We ran ωB97M-V/SMD//B3LYP-D4 on the second transition state of Ga-P bond breaking during aqueous etching of GaP with HF (modeled by the Ga(OH)₂(H₂O)-PH₂ cluster) (4 further explicit waters, etchant at 1 mol/L, a path on which the metal first binds the new group; at this point: Ga-F forms) and found that its Ga–P(leaving group) Wiberg bond index is 0.70, its IAO-derived charge of the gallium center is 1.18 e, its IAO partial charge of the leaving phosphorus atom is 0.36 e and its Ga-F WBO (bond being formed) is 0.12.